Q: What does r2SCAN give for V_O with 2 added H near the a-Al<sub>2</sub>O<sub>3</sub>/a-InGa<sub>3</sub>Zn<sub>2</sub>O<sub>8</sub> interface (2.6 Å into the amorphous InGa3Zn2O8 from interface 1) (remark: one site in one model; the glass itself may hold the carrier; the passivant doesn't stay bonded at the defect; includes a wider rearrangement of the stack; an unsure charge correction; its depth differs with its charge; the same calculation in HSE06 missed its lab check)?
A: The +4/+2 trap level above the valence band edge of amorphous InGa<sub>3</sub>Zn<sub>2</sub>O<sub>8</sub> is 1.62 eV.

Task: estimate the HSE06 result for V_O with NH added, near the amorphous HfO<sub>2</sub>/amorphous InGa<sub>3</sub>Zn<sub>2</sub>O<sub>8</sub> interface (0.7 Å into the amorphous InGa3Zn2O8 from interface 1) (remark: one site in one model; a metastable level; the glass itself may hold the carrier; the passivant doesn't stay bonded at the defect; includes a wider rearrangement of the stack; this method missed its lab check).
Answer: +4/+3 trap level above the valence band edge of amorphous InGa<sub>3</sub>Zn<sub>2</sub>O<sub>8</sub> 2.21 eV, +3/+2 trap level above the valence band edge of amorphous InGa<sub>3</sub>Zn<sub>2</sub>O<sub>8</sub> 2.44 eV and +2/+1 trap level above the valence band edge of amorphous InGa<sub>3</sub>Zn<sub>2</sub>O<sub>8</sub> 2.45 eV